{"compound": "As2Se2S", "space_group": "C2/m", "method": "r²SCAN+rVV10", "mean Bader basin volume (As) [Å³]": 17.9, "mean Bader basin volume (Se) [Å³]": 30.1, "mean Bader basin volume (S) [Å³]": 22.7}
{"compound": "VNi5Ga4", "space_group": "P4/mmm", "method": "r2SCAN meta-GGA", "mean Bader basin volume (V) [Å³]": 10.4, "mean Bader basin volume (Ni) [Å³]": 12.4, "mean Bader basin volume (Ga) [Å³]": 11.8}
{"compound": "Rb₃LiTl₄Br₈", "space_group": "C2/m, monoclinic", "method": "r²SCAN+rVV10", "mean Bader basin volume (Rb) [Å³]": 28.0, "mean Bader basin volume (Li) [Å³]": 5.1, "mean Bader basin volume (Tl) [Å³]": 34.0, "mean Bader basin volume (Br) [Å³]": 43.5}
{"compound": "Mn₅NiRh₄", "space_group": "P4/mmm, tetragonal", "method": "r2SCAN meta-GGA", "mean Bader basin volume (Mn) [Å³]": 10.5, "mean Bader basin volume (Ni) [Å³]": 14.0, "mean Bader basin volume (Rh) [Å³]": 17.3}
{"compound": "Bi₂SnTe₄", "space_group": "Cmcm, orthorhombic", "method": "r²SCAN+rVV10", "mean Bader basin volume (Bi) [Å³]": 26.5, "mean Bader basin volume (Sn) [Å³]": 28.2, "mean Bader basin volume (Te) [Å³]": 40.2}
{"compound": "K₃Mn₂Br₅Cl₂", "space_group": "I4/mmm, tetragonal", "method": "r²SCAN+U+rVV10", "mean Bader basin volume (K) [Å³]": 23.3, "mean Bader basin volume (Mn) [Å³]": 11.6, "mean Bader basin volume (Br) [Å³]": 36.0, "mean Bader basin volume (Cl) [Å³]": 39.2}
{"compound": "Y₄InSnN", "space_group": "Cmcm, orthorhombic", "method": "r2SCAN meta-GGA", "mean Bader basin volume (Y) [Å³]": 17.4, "mean Bader basin volume (In) [Å³]": 45.6, "mean Bader basin volume (Sn) [Å³]": 46.2, "mean Bader basin volume (N) [Å³]": 15.7}
{"compound": "Ba₂Ca(BO₃)₂", "space_group": "R3̄m, rhombohedral", "method": "r2SCAN meta-GGA", "mean Bader basin volume (Ba) [Å³]": 23.2, "mean Bader basin volume (Ca) [Å³]": 11.2, "mean Bader basin volume (B) [Å³]": 1.6, "mean Bader basin volume (O) [Å³]": 15.2}